We ran r2SCAN+rVV10 on CaGe<sub>3</sub>Se<sub>4</sub> [Pm] and found that its energy above the convex hull is 65 meV/atom, its cohesion energy is 3.85 eV/atom and its theoretical density is 4.94 g/cc.

When BiPCl [C2/m] is calculated with r2SCAN+rVV10, the energy above the convex hull is 0.0 meV/atom, the cohesion energy is 3.02 eV/atom, the theoretical density is 5.74 g/cc and the E<sub>form</sub> (SOC) is -0.482 eV/atom.